According to DFT (r2SCAN), RhCo2Cu2Al5 (space group C2/m) has an average nearest-neighbor distance at the 10-coordinate Rh site of 2.560 Å.